DFT results

At the r²SCAN level, Sr2GeO3 (No. 14) shows a volume of 16.9 Å³ per atom.
According to r²SCAN, W3Sn2 (No. 164) has an energy above competing phases of 74 meV/atom, a cohesive energy of 6.01 eV/atom and a states at Fermi level of 0.34 per eV per atom.
According to r²SCAN, the (10-11) surface of BaMoO3 (R-3m) has a surface energy of 1.21 J/m².
According to r²SCAN+rVV10, Sn2SiO6 (No. 4) has a calculated least direct gap of 2.02 eV.
At the r²SCAN+U level, TlFeO(CO3) (No. 29) shows a volume of 14.4 Å³ per atom.
At the r²SCAN level, LiBa3RuNb4O15 (No. 8) shows a calculated band gap of 0.68 eV.
At the r²SCAN level, Ca2Ag2SiO5 (No. 125) shows a density of 4.75 g/cm³, an energy above competing phases of 286 meV/atom, a cohesive energy of 4.96 eV/atom and a states at Fermi level of 0.07 per eV per atom.
At the r²SCAN+DMFT at 600 K with J = 0.7 eV level, FeInTh2AsO5 (P21/m) (j: 0.7, double counting: following, bands: r2scan, kelvin: 600) shows a magnetic ions' share of the states at the poorer edge of the gap by DMFT, taken as 0 if there is no gap or a wide band sets it of 0.00 %.
According to LAK, Rb4Al4Si19 (R3c) has a formation energy of -0.06 eV per atom.
At the r²SCANh level, Ba2Ag2PbBi2Te4 (No. 166) shows a formation energy of -0.88 eV per atom.
According to r²SCAN, Fe2Ru3Ga (No. 123) has a net magnetic moment of 0.00 μB per atom.
At the r²SCAN+U level, La2CuNiO5 (P2/c) shows a calculated band gap of 0.82 eV.